Computed values

| Compound | Space group | Case | Theory | Result | experiment |
|---|---|---|---|---|---|
| BiAlSb2Te6 | R3m | +2.4% biaxial strain in the (0001) plane | r2SCAN+D3(BJ) | unit-cell parameter a 4.326 Å; lattice parameter c 60.14 Å; ρ 6.365 g/cm^3; mean nearest-neighbor separation 2.992 Å; distance from aluminum to the closest atom in its first coordination shell 2.806 Å; d_max from Al to its first coordination shell 3.025 Å | - |
| Zn6SSe2Te3 | P3m1 | - | DFT-PBEsol | directionally averaged hole effective mass (harmonic mean) 0.221 m_e | - |
| CuAl2-type chromium diantimonide | - | no spin | DFT-PBEsol | calculated E_gap 0.00 eV | CrSb2 (marcasite/loellingite type, Pnnm): band gap = 0.14 eV (200 to 260 K, thermal gap, from slope Eg/2kT, resistivity vs temperature) |
| titanium niobium vanadium silicide (Ti2NbVSi4) | Pmmm | +3% biaxial strain in the (001) plane, other dimensions held | DFT (r2SCAN) | calculated E_gap 0.00 eV | - |
| Mg2CdZnTe4 | P3m1 | P3m1 order with 20% unlike pairs | DFT-PBEsol | atomic volume 32.2 Å3/atom | - |
| ZrMoN2 | R-3m | - | MS2 | DOS within ~0.2 eV of EF 0.538 states/eV per atom; average vF 4.680 10⁵ m/s | - |
| copper indium gallium oxide (Cu2InGaO4) | C2/m | -1% uniaxial strain along [001] | DFT-PBEsol | E(ε) − E(0) 0.702 meV per atom; uniaxial stress (tension positive) -1.724 GPa | - |
| Sn3Sb2Te6 | C2/m | +0.5% biaxial strain in the (010) plane | DFT-PBEsol | atomic volume 31.9 Å3/atom | - |
| In2Al5As5Sb2 | R3m | -2% biaxial strain in the (0001) plane | DFT-PBE | unit-cell parameter a 4.162 Å; lattice parameter c 73.49 Å; ρ 4.441 g/cm^3; mean nearest-neighbor separation 2.516 Å; distance from antimony to the closest atom in its first coordination shell 2.613 Å; d_max from Sb to its first coordination shell 2.837 Å | - |
| In4Ga2As3Sb3 | Amm2 | at 4.5 GPa | DFT-PBEsol | d_max from Sb to its first coordination shell 3.000 Å; volumetric change -7.681 % | - |
| hafnium(IV) nitride | I-43d | - | MACE-MPA-0+D3(BJ) (machine-learned potential) | ΔHf -1.56 eV per atom | - |
| PtSSe | - | atomically thin sheet, +1% biaxial strain in its plane | MS2 | calculated E_gap 1.75 eV | - |